With r²SCAN with hybrid band edges, we obtain for amorphous Be0.9Mg0.1O1 on GaN (remark: a learned potential made the glass) a ΔE$_{v}$ (barrier for holes from GaN into Be$_{0.9}$Mg$_{0.1}$O$_{1}$) of 1.749 eV.
With r²SCAN with HSE06 band edges, we obtain for the interface between NiOs and a-HfO$_{2}$ (remark: a learned potential made the glass; doubtful) a hole barrier height of 3.465 eV.